Calculated properties

Q: What does PBE0 give for Lu6HfO11 [Cmc21]?
A: The static permittivity is 10.7.

Q: What does B3LYP give for MgGe3Se4 [R3]?
A: The static permittivity is 16.9.